DFT results

r²SCAN predicts that ZnPtSc (Cmcm, #63) (crystal structure from r2SCAN, cell edges a, c, b in order of increasing length) has a ballistic conductance per unit area across the (111) plane of 0.611 ×10¹⁵ S/m².

PBEsol ΔSCF on HSE06 geometries predicts that an In atom (bonded to 4 As at 2.61 to 2.63 Å; 9.3 Å into the In0.5Ga0.5As from the interface) in a stack of Al2O3/cation-terminated In0.5Ga0.5As(001) (remark: atoms' shifts narrowly missed their lab check; one small model of the interface; the alloy is an ordered stand-in) has an In 3d core-level shift with respect to the mean binding energy in the In0.5Ga0.5As interior of 0.00 eV, a ΔEB(In 3d, initial state) relative to the In0.5Ga0.5As interior mean of 0.00 eV and a final-state term of ΔEB(In 3d) relative to the mean line in the In0.5Ga0.5As interior of 0.00 eV.

ωB97M-V//ωB97X-D3(BJ) gives the gas-phase reaction MoH2Cp2 + Si(OH)2(OSiH3)2 → MoH(OSi(OH)(OSiH3)2)Cp2 + H2 (second reactant: a molecular model of a geminal silanol; surface modeled: silica) (remark: not checked against measurements) a ΔrH(298 K) of -13.3 kJ mol⁻¹, a ΔrG(100 °C, 1 bar) of 19.9 kJ mol⁻¹, a ΔrG(200 °C, 1 bar) of 28.9 kJ mol⁻¹, a ΔrG(300 °C, 1 bar) of 37.6 kJ mol⁻¹ and a ΔrG(400 °C, 1 bar) of 46.2 kJ mol⁻¹.

B2GP-PLYP-D3(BJ)//ωB97X-D3(BJ) gives gaseous Zr(NMe2)4 (name: tetrakis(dimethylamido)zirconium (TDMAZ)) (remark: not checked against measurements) a vertical ionization energy of 7.30 eV and an ionization energy (adiabatic) of 6.74 eV.

rev-vdW-DF2 with spin-orbit coupling predicts that a bilayer of α-In2Se3 (fourfold side up) on α-In2Se3 (fourfold side down) in AbBcA BaCcB stacking (at -4% biaxial strain, sites lettered from the bottom, anions in capitals) (remark: not checked against measurements; a layer's own planes slip at some shifts, so it may keep its form only by symmetry) has an avg. ESP at upper-layer atoms minus avg. ESP at lower-layer atoms of 23.4 mV.

r2SCAN+rVV10 gives the anatase phase of TiO2 (I41/amd phase, (001) film, biaxial strain of +2%) (remark: not checked against measurements) an average Ti–ligand bond length of 1.959 Å, a shortest Ti–X bond (X = any bonded atom) of 1.958 Å, an effective coordination number of Ti of 6, a maximum Ti displacement from the ideal position of 0.00 Å and a maximum O displacement from the ideal position of 0.03 Å.

B2GP-PLYP-D3(BJ)//ωB97X-D3(BJ) gives the gas-phase ion-pair formation e⁻ + AuMe3(PMe3) → AuMe2(PMe3)⁺ + CH3⁻ + e⁻ (remark: not checked against measurements) a thermochemical reaction threshold ΔE(0 K) of 8.23 eV.

LAK on r2SCAN geometries predicts that a Zn atom (bonded to 4 O; 3.46 Å from the defect) at interstitial H (charge -1; as a hydroxyl; nearest metals Ga at 2.5 Å, Zn at 2.6 Å, Zn at 2.6 Å, In at 2.6 Å and Zn at 2.7 Å) in amorphous indium gallium zinc oxide with an atomic ratio of In:Ga:Zn = 1:1:4 (remark: such values missed their lab check; a learned potential made the glass; it may ionize in a larger cell; metals trap two of the electrons, and in HSE06 such forms are almost never as stable as charge +1; the sign means little, as η is near 1) has an electric quadrupole interaction constant C_Q(⁶⁷Zn) of -17.9 MHz.